- C2H10AlB5N2O10(010) surface (space group Pc), H (out of OH) termination above O (out of OH) and H: r2SCAN+rVV10 computed E_gap at the surface 3.37 eV
- yttrium oxide chloride (YOCl) (space group R-3m), (0001) surface plane, Cl termination above Y: r2SCAN+rVV10 computed E_gap at the surface 4.74 eV